First-principles data

formula, space group, system, measured, method, remark, result
IrScBiO₆, P3̄1c, -, -, r2SCAN+rVV10, -, cell volume per atom 12.9 Å3/atom
AlBeMn₄B₄, Pmmm, "double counting: fixed, bands: pbesol, kelvin: 600", -, PBEsol+DMFT at 600 K with a fixed double counting, -, "smaller of the magnetic-ion shares of the valence and conduction band edge states in DMFT, taken as 0 when no gap exists or a wide band sets it 0.00 %"
(1̄11)-oriented Fe₁₃Si₂ surface, P1̄, -, -, r2SCAN, -, specific surface energy 2.46 J/m²
Nb2V5BeSiB4, P4/mcc, -, -, r2SCAN, -, ΔH_f -0.66 eV/atom
BePt₄Pd₆Co₄, I4/mmm, -, -, PBEsol, the magnetic order is undecided, magnetization M 0.00 Bohr magnetons per atom
WAg₂Ba₂Te₅, P1̄, -, -, r2SCAN, -, ΔH_f -0.85 eV/atom
PdNbS₃, C2/m, -, -, r2SCAN+rVV10, -, magnetization M 0.00 Bohr magnetons per atom
Mn2CuGa, I4/mmm, -, -, r2SCAN, -, maximum magnetic moment on an individual atom 3.72 Bohr magnetons; magnetization 0.00 T; magnitude of the spin polarisation P at the Fermi energy 0.00 %; energy advantage of parallel spin alignment over the best alternative arrangement -7 meV per magnetic atom
Ni2Sc5SbO12, I212121, -, -, r2SCAN+U+rVV10, -, ρ_calc 4.74 g cm⁻³
KNaNpO3, C2/m, -, -, r2SCAN, -, cell volume per atom 15.8 Å3/atom
cubic double perovskite AlSr₂SbO₆, -, -, -, "diffusion Monte Carlo on cohesion (with LDA's fixed nodes, against r2SCAN+rVV10)", -, DMC correction to the cohesive energy -0.19 eV/atom
CoAgCaF₆, P2₁2₁2₁, -, -, r2SCAN+U, -, maximum magnetic moment on an individual atom 3.12 Bohr magnetons; magnetization 0.00 T; energy advantage of parallel spin alignment over the best alternative arrangement -1 meV per magnetic atom
Hf₃P₄, P4/nmm, -, -, r2SCAN+rVV10, -, ρ_calc 8.81 g cm⁻³; E_hull (compound itself excluded from the hull) 66 meV atom⁻¹; cohesive energy of the solid 6.11 eV/atom; total density of states (TDOS) at E_F 0.30 per eV per atom
TaNF₂, P2₁/m, -, -, r2SCAN+rVV10, -, magnetization M 0.00 Bohr magnetons per atom
InNb3O6, P1, -, -, r2SCAN, -, cell volume per atom 13.8 Å3/atom
GaPt₄Fe₇, Pmmm, -, -, r2SCAN, -, K_0 197 GPa
AlHg₃CuO₅, P1̄, -, -, r2SCAN+rVV10, -, ρ_calc 8.95 g cm⁻³; E_hull (compound itself excluded from the hull) 44 meV atom⁻¹; cohesive energy of the solid 3.62 eV/atom
Pt₂Ti₆CN, R3̄, -, -, the RPA on formation and cohesion (on r2SCAN's orbitals), -, RPA cohesive energy 6.11 eV/atom
Zn3WO5, P-62m, -, -, r2SCAN, -, ρ_calc 6.85 g cm⁻³; E_hull (compound itself excluded from the hull) 294 meV atom⁻¹; cohesive energy of the solid 4.46 eV/atom; total density of states (TDOS) at E_F 0.11 per eV per atom
PdFe₃, Fm3̄m, -, -, r2SCAN, -, maximum magnetic moment on an individual atom 3.17 Bohr magnetons; magnetization 2.08 T; magnitude of the spin polarisation P at the Fermi energy 57 %; energy advantage of parallel spin alignment over the best alternative arrangement 172 meV per magnetic atom
MnLaF₆, P2₁/c, -, -, r2SCAN+U, -, cell volume per atom 13.5 Å3/atom
HgSe, P4₂/mnm, -, HgSe (F-43m): formation enthalpy = -10.35 kcal/mol (298 K), r2SCAN+rVV10, -, ΔH_f -0.18 eV/atom
Si₂B₁₁P, Cm, -, -, evGW0 from r2SCAN, -, lowest direct quasiparticle bandgap at the evGW₀ level 3.45 eV
(101̄0)-oriented Co₃Si surface, P6₃/mmc, -, -, r2SCAN, -, specific surface energy 1.77 J/m²
CoMnNb, Cmcm, -, -, r2SCAN, -, ρ_calc 8.34 g cm⁻³; cohesive energy of the solid 4.88 eV/atom; total density of states (TDOS) at E_F 0.87 per eV per atom
Zr₄Sb₂O₁₁, C2/c, -, -, r2SCAN, -, K_0 121 GPa
(202̄1)-oriented Bi₂ScY₂Te surface, P6₃/mmc, -, -, r2SCAN, -, specific surface energy 0.78 J/m²
AuSbO₂, Ama2, -, -, r2SCAN+rVV10, -, ΔH_f -0.76 eV/atom
Bi3O4, P-1, -, -, r2SCAN+rVV10, -, cell volume per atom 17.3 Å3/atom
NbAgO₃, C2/m, -, -, r2SCAN, -, ΔH_f -2.10 eV/atom
Hf₂SiN₄, Pnma, -, -, r2SCAN, -, "computed smallest direct band-gap energy E_g,dir 2.45 eV"
MgGe₂Se₅, Pnma, -, -, r2SCAN+rVV10, -, magnetization M 0.00 Bohr magnetons per atom